Computed values

bare Ru(0001), surface Ru atom (bonded to 9 Ru, and to Ru of the adsorbate; level with the adsorbate-free surface's top heavy atom; one of 2 alike) beside reacted (benzene)(1,3-cyclohexadiene)ruthenium (split into C12H13Ru (on Ru) and H (on Ru)), coverage 0.99 per nm² | RPBE ΔSCF on r2SCAN+rVV10 geometries (remark: its lab check passed, but had no case like this; other products may be lower) | E<sub>B</sub>(Ru 3d5/2) (E<sub>F</sub> = 0, calibrated to one experimental line): 279.66 eV | XPS chemical shift of Ru 3d5/2 from the substrate component: -0.34 eV